Computed values

β-TiBr3 (P63/mcm), at 1 GPa | DFT (LDA) | net moment: 0.00 μB/atom